First-principles data

- gaseous VEt4, name: tetraethylvanadium: ωB97M-V//ωB97X-D3(BJ) (remark: not checked against measurements) IE_v 6.90 eV, IE_ad (rearranged cation structure) 5.51 eV, vertical electron affinity (VEA) 1.02 eV, EA (adiabatic) 1.56 eV, E(neutral) − E(anion) at the anion's equilibrium geometry 1.91 eV